{"compound": "Y2CuGa", "space_group": "No. 123", "method": "r2SCAN meta-GGA", "theoretical band-gap energy [eV]": 0.00}
{"compound": "TaMnIrAl", "space_group": "F-43m", "method": "rev-vdW-DF2", "theoretical band-gap energy [eV]": 0.00}